Calculated properties

Crystal	Case	Theory	Remark	Energy relative to 0.5 rock-salt CaO + 0.5 rock-salt BaO [meV per formula unit]
CaO in the rock-salt structure with Ba occupying 8 of the 16 Ca sites in the cell	one quasi-random cell, stress-free	HSE06 on r2SCAN+rVV10 geometries	not checked against measurements	225.8